Simulation summary

r2SCAN+U with independent particles and r2SCAN+U's gap, where absorption reaches 1 per μm run on cuprous ferrite (space group I-4m2, no. 119) finished: photon energy at which absorption reaches 1 per μm = 1.58 eV